Computed values

crystal; symmetry; case; method; remark; log₁₀ solubility of O (O/host atomic ratio) at 100 °C; log₁₀ solubility of O (O/host atomic ratio) at 400 °C; log₁₀ solubility of O (O/host atomic ratio) at 800 °C
NiSi2; Fm-3m; interstitial O, under 1 bar of O2, if no compound forms; r²SCAN+rVV10 on rescaled r²SCAN geometries; "not checked against measurements; beyond the dilute limit, so only a formal value"; 10.0; 3.7; 0.9
Ta4N5; I4/m; O in an interstitial position, at 1 bar O2, assuming no compound formation; r²SCAN+rVV10 on rescaled r²SCAN geometries; not checked against measurements; -12.1; -9.0; -7.5